First-principles data

We ran r2SCAN molecular dynamics on a PKA on the Si sublattice of SiGe [#216] (individual trajectory, 144-atom cell, T = 0 K, struck atom bound to 4 Ge atoms and given 15.7 eV of kinetic energy, directed about 3° from [111] and 3° from the direction of a bonding partner, Ge atom 2.4 Å forward along the recoil axis at a lateral offset of 0.1 Å) and found that its E_pot(t = 3.27 fs) − E_pot(perfect crystal) is 1.01 eV, its E_pot(t = 5.55 fs) − E_pot(perfect crystal) is 3.45 eV, its E_pot(t = 8.13 fs) − E_pot(perfect crystal) is 8.12 eV, its E_pot(t = 11.54 fs) − E_pot(perfect crystal) is 12.32 eV, its E_pot(t = 17.3 fs) − E_pot(perfect crystal) is 4.36 eV and its E_pot(t = 25.75 fs) − E_pot(perfect crystal) is 1.52 eV. We ran optB88-vdW//rev-vdW-DF2 on the step in which adsorbed RuOF4 and adsorbed Al react to give adsorbed RuOF3 and adsorbed AlF on Ru(0001) (remark: this method puts whole depositions too far uphill) and found that its ΔrE for separately adsorbed species is -2.09 eV. We ran rev-vdW-DF2//r2SCAN+rVV10 on AlMe2Cl adsorbed on amorphous SiO2 with 2.1 OSiMe3 and 2.1 OH per nm² (intact molecule, surface coverage 0.69 nm^-2) (remark: not checked against measurements; distant slab atoms move, so it may depend on the cell's size; one small patch, and a learned potential made the glass; the surface is metastable, as it has a lower form) and found that its adsorption energy referenced to half a gas-phase [AlMe2Cl]2 molecule is -0.53 eV. We ran r2SCAN+rVV10 on Ag cluster with 4 atoms on Ir(111) (most stable flat-lying geometry) and found that its shortest Ag-Ag bond length in the cluster is 2.83 angstrom, its shortest interatomic distance to Ir in the surface is 2.73 angstrom, its sum of the Bader charges of the cluster atoms is 0.53 e, its Hirshfeld net spin population N↑ − N↓ of the cluster is 0.0 μ_B and its cluster–support adhesion energy, E_adh (gas-phase cluster fixed in the adsorbed geometry as reference, positive for binding) is 7.63 eV. When an O atom (of a hydroxyl; neighbours In at 2.11 Å (which has 4 O), In at 2.18 Å (6 O); H at 0.992 Å; 0.99 Å from the defect) at an O vacancy holding two H (charge +2; as one H on metal and a hydroxyl; the missing O was bonded to 2 In and 2 Zn; nearest metals Zn at 1.9 Å, In at 2.0 Å, In at 2.3 Å, Zn at 3.0 Å and Zn at 3.5 Å) in a-In-Zn-O (cation ratio In:Zn = 1:2) is calculated with DFT (r2SCAN) (remark: such values missed their lab check; a learned potential made the glass; the sign means little, as η is near 1), the NQCC C_Q for ¹⁷O is 5.61 MHz and the ηQ is 0.86. When H2S on β-Si3N4(0001) with surface coverages of 6.0 OH/nm² and 6.0 NH/nm² (intact molecule, surface coverage 0.67 nm^-2) is calculated with RPA@PBEsol//r2SCAN+rVV10 (remark: not checked against measurements; the surface is metastable, as it has a lower form), the E_slab+ads − E_slab − E_ads,free is -0.23 eV. When Pt2CuAl [#123] is calculated with RPBE + Boltzmann transport with electron-phonon scattering (remark: the same calculation in r2SCAN missed its lab check), the a-axis phonon-limited resistivity at 295 K is 14.3 μΩ-cm, the electrical resistivity due to phonon scattering at 295 K, current along c is 10.2 μΩ-cm, the phonon-limited resistivity 3/Tr(σ) at 295 K is 12.6 μΩ-cm and the electron mean free path at 295 K, ρλ/ρph is 17.1 nm. We ran HISS on regular O site near the interface between amorphous InGaZnO4 and amorphous SiO2 on top of it, model 2 (2.3 Å into the amorphous InGaZnO4 from interface 1, total charge +1, reaction: O-H → H on another O, sought towards the channel's middle) (remark: one path at one site in one model; not checked against measurements) and found that its forward activation energy is 1.44 eV, its reverse activation energy is 0.73 eV and its reaction energy, ΔE is 0.72 eV.